Computed values

According to optB86b-vdW on r2SCAN geometries, Na diffusing by the vacancy mechanism in ZrB₂ (#191) (on the Zr sublattice, in a pair with one Zr vacancy) (remark: not checked against measurements; a lower, disordered structure isn't counted; activation energies built on it missed their lab check) has a migration barrier (within the (001) plane) of 4.89 eV, a upper bound on the migration barrier (in all three dimensions) of 8.30 eV and a top of the highest hop in which the guest moves (above the lowest guest-vacancy pair) of 1.98 eV.
At the PBEsol on HSE06 geometries level, a complex of Si incorporated on the Hf sublattice and Si incorporated on the Hf sublattice (SiHf–SiHf) in monoclinic HfO₂ (charge +1, spin 1/2, about C1 symmetry, nucleus: O with 1 Si at 1.75 Å and 2 Hf at 2.27 to 2.59 Å, with the most spin) shows an isotropic ¹⁷O hyperfine coupling a of -36.5 MHz, an axial ¹⁷O hyperfine coupling b (A∥ = a + 2b) of -71.9 MHz, a quadrupole coupling eQVzz/h of ¹⁷O of 6.90 MHz and a net spin on the atom (in its Voronoi cell) of 0.457 electrons.